At the MACE-MPA-0 (machine-learned potential) level, Ag2Cu3 (No. 166) shows a softest optical mode frequency at q = 0 (negative if unstable) of 71.23 cm⁻¹.